With HSE, we obtain for SrNiF6 (11-20) in R-3m (thickness t = 10.7 Å) an E_vac − E_CBM of 7.1 eV.

With MS-PBEl, we obtain for a Sc(Y) center (site 3 of 3) in MgY3Ag4 in P4/mmm (sublattice concentration 1/12) a near-Fermi-level density of states (DOS, window half-width ≈ 0.4 eV) of 0.677 states/eV per atom.